First-principles data

Ta₃WMo₈ (No. 71) was studied in r²SCAN, where its L* (CIELAB colour) equals 79, its redness (a*) equals 3, its b* equals -2 and its C* value in CIELAB color space equals 3.
Within r²SCAN, Sc₆Ge₂BiTe₃ (No. 12) is found to have a L* (CIELAB colour) of 69, a redness (a*) of 3, a b* of 0.00 and a C* value in CIELAB color space of 3.
Within r²SCAN, MoIr₂ (No. 63) is found to have a L* (CIELAB colour) of 83, a redness (a*) of -1, a b* of -1 and a C* value in CIELAB color space of 1.
Within r²SCAN, MgTiNi₂ (No. 123) is found to have a L* (CIELAB colour) of 73, a redness (a*) of -1, a b* of -2 and a C* value in CIELAB color space of 2.